First-principles data

Task: estimate the r²SCAN+rVV10 result for the ligand transfer F* + HCOOH → HCOO* + HF, which hands HCOO to a top Zn atom (originally bonded to 5 F) on (110) ZnF2 (1.65 nm² cell) (remark: the product has a lower form).
Answer: O-Zn distance of the newly formed bond in the product 1.94 Å